DFT results

| formula | symmetry | functional | result | experimental value |
|---|---|---|---|---|
| ZrC (zirconium(IV) carbide) | P6$_{3}$/mmc, No. 194 | GGA-PBEsol | density of electronic states g(E) within roughly 0.2 eV on either side of the Fermi level 0.105 states/eV per atom; isotropic shear modulus μ (Hill approximation) 64.07 GPa; polycrystalline Young's modulus (Hill) 172.2 GPa | ZrC (Fm-3m): shear modulus 172 GPa (single crystal, 298 K, carbon-deficient, C/Zr 0.89-0.94); ZrC (cubic, Fm-3m): Young's modulus 414 GPa |
| Pb2SnNbO6 | P4/mmm | MACE-MPA-0 (machine-learned potential) | volume 14 A^3/atom | - |